Compound & Method & Remark & Result \\
\hline
scheelite-type CaZnF4(001) covered by cubic Ar(100) & r2SCAN+rVV10 & - & separation work 0.0867 J m⁻²; minimum interfacial distance 3.64 angstrom; interface dipole -0.0216 eV \\
P-3m1 MgCl2(0001) on P63/mmc LiO(0001) & r2SCAN+rVV10 & - & separation work 0.266 J m⁻²; minimum interfacial distance 2.45 angstrom; interface dipole -0.0835 eV \\
P63/mmc Mg(10-11) on P-4m2 InGaP2(100) [zincblende (110)] & r2SCAN+rVV10 & this method failed a lab check: work of separation & separation work 1.36 J m⁻² \\
tetragonal MgF2(100) covered by monoclinic LaTaO4(001) & r2SCAN+rVV10 & - & separation work 1.30 J m⁻²; minimum interfacial distance 2.01 angstrom; interface dipole -2.58 eV \\
hexagonal GaN(10-10) covered by orthorhombic AlInN2(010) [wurtzite (10-10)] & r2SCAN+rVV10 & - & separation work 4.10 J m⁻²; minimum interfacial distance 1.96 angstrom; interface dipole -0.697 eV \\
cubic SrMnO3(100) covered by scheelite CaWO4(001) & r2SCAN+rVV10 & - & separation work 1.92 J m⁻²; minimum interfacial distance 1.88 angstrom; interface dipole -0.828 eV \\
fcc Cu(111) covered by hexagonal Hf3Al3C5(0001), fit 2 & r2SCAN+rVV10 & - & separation work 3.23 J m⁻²; minimum interfacial distance 2.38 angstrom; work function difference (Hf3Al3C5 minus Cu) -1.63 eV \\
tetragonal Cs2HgO2(001) covered by hexagonal Sr(0001) & r2SCAN+rVV10 & this method failed a lab check: work of separation & separation work 0.454 J m⁻² \\